r2SCAN run on ScTa4B6 (space group Cmmm) finished: absorption cross section per unit volume of a small sphere in water from 400 to 700 nm = 14 μm²/μm³, absorption cross section per unit volume of a small sphere in water from 700 to 1350 nm = 5.1 μm²/μm³
r2SCAN run on Au2P2Sb (space group C2/m, monoclinic) finished: absorption cross section per unit volume of a small sphere in water from 400 to 700 nm = 12 μm²/μm³, absorption cross section per unit volume of a small sphere in water from 700 to 1350 nm = 3.0 μm²/μm³
r²SCAN+rVV10 run on Bi2SeY3 (space group Immm, orthorhombic) finished: absorption cross section per unit volume of a small sphere in water from 400 to 700 nm = 11 μm²/μm³, absorption cross section per unit volume of a small sphere in water from 700 to 1350 nm = 9.6 μm²/μm³
r²SCAN+rVV10 run on As2La3Te (space group P-3m1, trigonal) finished: absorption cross section per unit volume of a small sphere in water from 400 to 700 nm = 7.9 μm²/μm³, absorption cross section per unit volume of a small sphere in water from 700 to 1350 nm = 12 μm²/μm³
r2SCAN run on Ca4Pd2PtAg (space group R-3m) finished: absorption cross section per unit volume of a small sphere in water from 400 to 700 nm = 35 μm²/μm³, absorption cross section per unit volume of a small sphere in water from 700 to 1350 nm = 4.0 μm²/μm³
r2SCAN run on BiHTi3 (space group Pm-3m, cubic) finished: absorption cross section per unit volume of a small sphere in water from 400 to 700 nm = 19 μm²/μm³, absorption cross section per unit volume of a small sphere in water from 700 to 1350 nm = 5.0 μm²/μm³
r2SCAN run on Ca2Pd (space group P-62m, hexagonal) finished: absorption cross section per unit volume of a small sphere in water from 400 to 700 nm = 38 μm²/μm³, absorption cross section per unit volume of a small sphere in water from 700 to 1350 nm = 5.8 μm²/μm³
r²SCAN+rVV10 run on PdRh2Te6 (space group C2/m, monoclinic) finished: absorption cross section per unit volume of a small sphere in water from 400 to 700 nm = 13 μm²/μm³, absorption cross section per unit volume of a small sphere in water from 700 to 1350 nm = 4.5 μm²/μm³
r2SCAN run on BaIn3 (space group P63/mmc, hexagonal) finished: absorption cross section per unit volume of a small sphere in water from 400 to 700 nm = 16 μm²/μm³, absorption cross section per unit volume of a small sphere in water from 700 to 1350 nm = 4.7 μm²/μm³
r2SCAN run on Au4PdTi (space group C2/m, monoclinic) finished: absorption cross section per unit volume of a small sphere in water from 400 to 700 nm = 12 μm²/μm³, absorption cross section per unit volume of a small sphere in water from 700 to 1350 nm = 3.8 μm²/μm³
r2SCAN run on Ca2Rh3Si (space group P63/mmc) finished: absorption cross section per unit volume of a small sphere in water from 400 to 700 nm = 18 μm²/μm³, absorption cross section per unit volume of a small sphere in water from 700 to 1350 nm = 4.9 μm²/μm³
r2SCAN run on AlIn2MgSr (space group I-4m2, tetragonal) finished: absorption cross section per unit volume of a small sphere in water from 400 to 700 nm = 12 μm²/μm³, absorption cross section per unit volume of a small sphere in water from 700 to 1350 nm = 5.2 μm²/μm³
r2SCAN run on HfMoP (space group P-62m, hexagonal) finished: absorption cross section per unit volume of a small sphere in water from 400 to 700 nm = 7.2 μm²/μm³, absorption cross section per unit volume of a small sphere in water from 700 to 1350 nm = 4.0 μm²/μm³
r2SCAN run on AuCaPdSi2 (space group I-4m2, tetragonal) finished: absorption cross section per unit volume of a small sphere in water from 400 to 700 nm = 25 μm²/μm³, absorption cross section per unit volume of a small sphere in water from 700 to 1350 nm = 6.8 μm²/μm³
r2SCAN run on Cu4LaRh2 (space group I4/mmm, tetragonal) finished: absorption cross section per unit volume of a small sphere in water from 400 to 700 nm = 17 μm²/μm³, absorption cross section per unit volume of a small sphere in water from 700 to 1350 nm = 4.8 μm²/μm³
r2SCAN run on B4LaRu (space group Pbam, orthorhombic) finished: absorption cross section per unit volume of a small sphere in water from 400 to 700 nm = 9.5 μm²/μm³, absorption cross section per unit volume of a small sphere in water from 700 to 1350 nm = 4.5 μm²/μm³
r2SCAN run on B6LaW2 (space group Immm, orthorhombic) finished: absorption cross section per unit volume of a small sphere in water from 400 to 700 nm = 18 μm²/μm³, absorption cross section per unit volume of a small sphere in water from 700 to 1350 nm = 5.0 μm²/μm³
r2SCAN run on Hf3Pd4Sc (space group Pm, monoclinic) finished: absorption cross section per unit volume of a small sphere in water from 400 to 700 nm = 19 μm²/μm³, absorption cross section per unit volume of a small sphere in water from 700 to 1350 nm = 6.2 μm²/μm³
r²SCAN+rVV10 run on BrReTh (space group P-3m1, trigonal) finished: absorption cross section per unit volume of a small sphere in water from 400 to 700 nm = 11 μm²/μm³, absorption cross section per unit volume of a small sphere in water from 700 to 1350 nm = 5.6 μm²/μm³
r2SCAN run on Ba4Ga3Rh (space group Pmm2, orthorhombic) finished: absorption cross section per unit volume of a small sphere in water from 400 to 700 nm = 22 μm²/μm³, absorption cross section per unit volume of a small sphere in water from 700 to 1350 nm = 7.0 μm²/μm³
r2SCAN run on MoTa2 (space group I4/mmm, tetragonal) finished: absorption cross section per unit volume of a small sphere in water from 400 to 700 nm = 11 μm²/μm³, absorption cross section per unit volume of a small sphere in water from 700 to 1350 nm = 5.0 μm²/μm³
r2SCAN run on Rh2ScY (space group Fm-3m, cubic) finished: absorption cross section per unit volume of a small sphere in water from 400 to 700 nm = 23 μm²/μm³, absorption cross section per unit volume of a small sphere in water from 700 to 1350 nm = 6.4 μm²/μm³
r2SCAN run on Sr2In3Sn2 (space group C2/m) finished: absorption cross section per unit volume of a small sphere in water from 400 to 700 nm = 12 μm²/μm³, absorption cross section per unit volume of a small sphere in water from 700 to 1350 nm = 4.0 μm²/μm³
r2SCAN run on CuAu6In (space group Amm2) finished: absorption cross section per unit volume of a small sphere in water from 400 to 700 nm = 26 μm²/μm³, absorption cross section per unit volume of a small sphere in water from 700 to 1350 nm = 1.7 μm²/μm³
r2SCAN run on Ag3Al4SiSr2 (space group P-4m2, tetragonal) finished: absorption cross section per unit volume of a small sphere in water from 400 to 700 nm = 18 μm²/μm³, absorption cross section per unit volume of a small sphere in water from 700 to 1350 nm = 7.1 μm²/μm³
r2SCAN run on B2 CaCd finished: absorption cross section per unit volume of a small sphere in water from 400 to 700 nm = 34 μm²/μm³, absorption cross section per unit volume of a small sphere in water from 700 to 1350 nm = 8.2 μm²/μm³
r2SCAN run on YIr4Sn6 (space group I-42m) finished: absorption cross section per unit volume of a small sphere in water from 400 to 700 nm = 8.0 μm²/μm³, absorption cross section per unit volume of a small sphere in water from 700 to 1350 nm = 5.3 μm²/μm³
r2SCAN run on CaNi2Si4Y (space group Amm2, orthorhombic) finished: absorption cross section per unit volume of a small sphere in water from 400 to 700 nm = 16 μm²/μm³, absorption cross section per unit volume of a small sphere in water from 700 to 1350 nm = 9.6 μm²/μm³
r2SCAN run on BaGa2Ge2Sr2 (space group Immm, orthorhombic) finished: absorption cross section per unit volume of a small sphere in water from 400 to 700 nm = 12 μm²/μm³, absorption cross section per unit volume of a small sphere in water from 700 to 1350 nm = 4.2 μm²/μm³
r2SCAN run on Mg8Ga2Si (space group C2/m) finished: absorption cross section per unit volume of a small sphere in water from 400 to 700 nm = 7.9 μm²/μm³, absorption cross section per unit volume of a small sphere in water from 700 to 1350 nm = 3.2 μm²/μm³
r2SCAN run on Cu2Zn4Al (space group Cmmm) finished: absorption cross section per unit volume of a small sphere in water from 400 to 700 nm = 8.1 μm²/μm³, absorption cross section per unit volume of a small sphere in water from 700 to 1350 nm = 2.9 μm²/μm³
r2SCAN run on B6Ba3Rh8 (space group Fmmm, orthorhombic) finished: absorption cross section per unit volume of a small sphere in water from 400 to 700 nm = 16 μm²/μm³, absorption cross section per unit volume of a small sphere in water from 700 to 1350 nm = 5.8 μm²/μm³